{"formula": "In2HfO5 (indium hafnium oxide)", "sg": "P1", "xc": "r2SCAN meta-GGA", "density [g cm⁻³]": 8.13, "energy relative to the most stable decomposition products [meV atom⁻¹]": 73, "cohesive energy [eV/atom]": 5.68}
{"formula": "Bi2ZrSnS6 (bismuth zirconium tin sulfide)", "sg": "P21/m", "xc": "r2SCAN+rVV10", "density [g cm⁻³]": 5.38, "energy relative to the most stable decomposition products [meV atom⁻¹]": 64, "cohesive energy [eV/atom]": 4.11}
{"formula": "AuInMoS4 (gold indium molybdenum sulfide)", "sg": "P21/c", "xc": "r2SCAN+rVV10", "ΔEf [eV/atom]": -0.66}
{"formula": "Tb2Zn3Ge5 (terbium zinc germanide)", "sg": "Pm", "case": "(201)-oriented surface", "xc": "r2SCAN meta-GGA", "γ_surf [J/m2]": 0.67}